Crystal & System & Theory & Remark & Thermochemical threshold energy at 0 K [eV] \\
\hline
electron-impact cracking of AlCl(NH$_3$) gas to AlCl⁺ + NH$_3$ + 2e⁻ & - & B2GP-PLYP-D3(BJ)//ωB97X-D3(BJ) & not checked against measurements & 9.56 \\
electron-impact cracking of SiH$_2$(SH) gas to SiH$_2$⁺ + SH + 2e⁻ & - & CCSD(T)//ωB97X-D3(BJ) & not checked against measurements & 11.90 \\
the gas-phase dissociative electron attachment e⁻ + ZnCl(dmp) → ZnCl⁻ + dmp & dmp: 3-dimethylaminopropyl & PBE0-D3(BJ)//ωB97X-D3(BJ) & not checked against measurements & 1.38 \\
polar dissociation of an isolated Ta(O)H$_2$ molecule to TaH$_2$⁺ and O⁻ by electron impact & - & B2GP-PLYP-D3(BJ)//ωB97X-D3(BJ) & not checked against measurements & 14.64 \\
gas-phase dissociative ionization e⁻ + 1,4-C6H4F2 → C6H3F2 (SMILES Fc1[c]cc(F)cc1) + H⁺ + 2 e⁻ & parent molecule: 1,4-difluorobenzene & B2GP-PLYP-D3(BJ)//ωB97X-D3(BJ) & this method's mean absolute error is over its lab check's limit & 18.49 \\
gas-phase reaction e + RuH$_2$(PF$_3$)$_3$ → PF$_3$⁺ + RuH$_2$(PF$_3$)$_2$ + 2e & - & PBE0-D3(BJ)//ωB97X-D3(BJ) & not checked against measurements & 13.07 \\
gas-phase dissociative ionization e⁻ + SiEtF2 → SiF2⁺ + C2H5 + 2 e⁻ & - & CCSD(T)//ωB97X-D3(BJ) & not checked against measurements & 12.36 \\
gas-phase dissociative ionization e⁻ + HfCp2Cl → HfCpCl⁺ + Cp + 2 e⁻ & - & r2SCAN-D4//ωB97X-D3(BJ) & not checked against measurements & 10.93 \\
the gas-phase dissociative electron attachment e⁻ + Te(OH)(OMe) → Te(OMe) + OH⁻ & - & B2GP-PLYP-D3(BJ)//ωB97X-D3(BJ) & not checked against measurements & 1.07 \\
gas-phase dissociative electron attachment e⁻ + Ru(allyl)(CO)2 → Ru(allyl)(CO)⁻ + CO & - & r2SCAN-D4//ωB97X-D3(BJ) & not checked against measurements; a ground state's spin is unsure & 1.23 \\
electron-impact cracking of CF$_3$SO$_3$H gas to SO$_2$(OH)⁺ + CF$_3$ + 2e⁻ & parent molecule: trifluoromethanesulfonic acid & ωB97M-V//ωB97X-D3(BJ) & not checked against measurements & 12.47 \\
electron-induced loss of a singly charged chlorine cation from gas-phase ReO$_2$Cl$_3$ leaving neutral ReO$_2$Cl$_2$ and 2 free electrons & - & B2GP-PLYP-D3(BJ)//ωB97X-D3(BJ) & not checked against measurements & 15.05 \\